We ran r2SCAN on β-MnB4O7 and found that its largest atomic moment is 4.19 μB, its magnetisation is 0.00 T and its lead of parallel spins over the best other order is -3 meV per magnetic atom.

When Ta4Co [P213] is calculated with PBE, the density is 15.38 g/cm³, the energy above competing phases is 99 meV/atom, the cohesive energy is 7.57 eV/atom and the states at Fermi level is 1.08 per eV per atom.

We ran r2SCAN+rVV10 on PbCrO3 [Imma] and found that its density is 9.02 g/cm³, its energy above competing phases is 87 meV/atom, its cohesive energy is 4.90 eV/atom and its states at Fermi level is 0.34 per eV per atom.

When LaN (lanthanum nitride) [Pnma, #62] is calculated with optB88-vdW, the net moment is 0.0 μB per atom.

When U3P3S [R3c, #161] is calculated with r2SCAN, the net moment is 1.0 μB per atom.

When Te6ICl2 [Cm, #8] is calculated with r2SCAN+rVV10, the density is 5.29 g/cm³ and the cohesive energy is 2.36 eV/atom.

When TlOF [P4/nmm] is calculated with PBE, the volume is 15 Å³ per atom.

We ran r2SCAN on La2BrCl2 [C2/m, #12] and found that its density is 4.18 g/cm³, its energy above competing phases is 26 meV/atom and its cohesive energy is 4.44 eV/atom.